DFT results

1. cubic TaZn<sub>7</sub> (Fm-3m): SCAN density of states within about 0.2 eV of the Fermi energy 0.245 states/eV per atom
2. TaVMo (Imma), +1.2% shear strain between [010] and [001]: DFT (r2SCAN) density of states within about 0.2 eV of the Fermi energy 0.447 states/eV per atom, strain energy 0.583 meV/atom, stress in shear 0.982 GPa
3. orthorhombic WMn<sub>2</sub>GaB<sub>4</sub> (Pmmm): DFT (LDA) density of states within about 0.2 eV of the Fermi energy 0.490 states/eV per atom, spin polarization near E<sub>F</sub> 22.15 %, maximum local spin moment 0.895 μB, E<sub>MCA</sub> (positive: easy axis, negative: easy plane) 0.010 meV/atom, E<sub>MCA</sub>/V (easy axis positive) 0.176 MJ/m³, orbital moment m<sub>orb</sub> of the most strongly magnetic element 0.002 μB
4. CoGaAl2 (Cmcm), -3% biaxial strain in the (010) plane: hybrid DFT (HSE06) density of states within about 0.2 eV of the Fermi energy 0.201 states/eV per atom, strain energy 15.50 meV/atom, mean in-plane stress σ<sub>∥</sub> (positive = tensile) -6.509 GPa
5. tetragonal Ni<sub>8</sub>Ga (I4/mmm): AM05 density of states within about 0.2 eV of the Fermi energy 1.458 states/eV per atom, spin polarization near E<sub>F</sub> -59.66 %, maximum local spin moment 0.426 μB
6. CoIr3Ge2 (P-6m2), at 4 GPa: DFT (PBEsol) density of states within about 0.2 eV of the Fermi energy 0.602 states/eV per atom
7. rock salt lutetium bismuthide, ε_[001] = -1%, uniaxial: DFT (PBEsol) density of states within about 0.2 eV of the Fermi energy 0.153 states/eV per atom, ⟨v<sub>F</sub>⟩ 7.715 10⁵ m/s, strain energy 1.513 meV/atom, σ (uniaxial, tension positive) -1.588 GPa
8. tetragonal Ga<sub>2</sub>PAs (P4/mmm), keeping the In<sub>2</sub>PAs lattice: r²SCAN+D3(BJ) (remark: doubtful) density of states within about 0.2 eV of the Fermi energy 0.589 states/eV per atom
9. tetragonal niobium digermanide (I4/mmm), +1.5% (001) biaxial strain, out-of-plane dimension fixed: DFT (LDA) density of states within about 0.2 eV of the Fermi energy 0.339 states/eV per atom, ⟨v<sub>F</sub>⟩ 6.571 10⁵ m/s
10. monoclinic CoPdNi<sub>2</sub>Si<sub>4</sub> (Pm), under biaxial strain of -1.5% in the (001) plane: DFT (r2SCAN) density of states within about 0.2 eV of the Fermi energy 0.247 states/eV per atom, strain energy 5.794 meV/atom, mean in-plane stress σ<sub>∥</sub> (positive = tensile) -4.927 GPa
11. tetragonal Ag<sub>8</sub>Ga (I4/mmm), keeping the Ag<sub>8</sub>Pb lattice: DFT (r2SCAN) (remark: doubtful) density of states within about 0.2 eV of the Fermi energy 0.322 states/eV per atom
12. cubic xenon difluoride (Fm-3m): HSE06+D3(BJ) (remark: doubtful: a missing or small moment may come from starting with too little spin, or none) density of states within about 0.2 eV of the Fermi energy 1.741 states/eV per atom, ⟨v<sub>F</sub>⟩ 2.096 10⁵ m/s
13. monoclinic Ag<sub>4</sub>Au<sub>4</sub>Al (Cm), under biaxial strain of +2% in the (001) plane: mTASK density of states within about 0.2 eV of the Fermi energy 0.256 states/eV per atom
14. cubic ScNi<sub>4</sub>Zn (F-43m), +1.5% (001) biaxial strain, out-of-plane dimension fixed: hybrid DFT (HSE06) density of states within about 0.2 eV of the Fermi energy 0.407 states/eV per atom, strain energy 5.924 meV/atom, mean in-plane stress σ<sub>∥</sub> (positive = tensile) 4.841 GPa
15. Zr2PdSi2 (Immm), +2% uniaxial strain along [010]: optB88-vdW density of states within about 0.2 eV of the Fermi energy 0.673 states/eV per atom
16. HfSn2 (Cmcm): DFT (r2SCAN) density of states within about 0.2 eV of the Fermi energy 0.335 states/eV per atom